DFT results

Crystal & Symmetry & Case & Functional & Remark & Net spin on all the Al atoms [electrons] & Net spin on all the H atoms [electrons] & Net spin on all the O atoms [electrons] \\
\hline
α-Al2O3 & R-3c & interstitial H next to interstitial H, charge -1, spin 1/2, about C1 symmetry & DD-PBE0 on HSE06 geometries & this charge is never the stable one & 0.01 & 0.67 & 0.32 \\